1. quartz (silica) (space group P3221), arsenic dopant on a silicon site complexed with a germanium dopant on a silicon site, charge 0, spin 1/2, about C1 symmetry, nucleus: O with 1 Si at 1.63 Å and 1 As at 1.73 Å, 1.73 Å from the atom with the most spin: r²SCAN on HSE06 geometries (remark: this charge is never the stable one; in a test radical the isotropic part was over 25% off the all-electron value) isotropic ¹⁷O hyperfine coupling a -27.0 MHz, axial ¹⁷O hyperfine coupling b (A∥ = a + 2b) -5.67 MHz
2. monoclinic hafnia (space group P21/c), aluminum dopant on a hafnium site, charge +1, spin 1, about C1 symmetry, nucleus: O with 1 Al at 1.99 Å and 3 Hf at 2.20 to 2.55 Å, 3.07 Å from the atom with the most spin: r²SCAN on HSE06 geometries (remark: a lower, rearranged state exists; in a test radical the isotropic part was over 25% off the all-electron value) isotropic ¹⁷O hyperfine coupling a -9.13 MHz, axial ¹⁷O hyperfine coupling b (A∥ = a + 2b) -7.66 MHz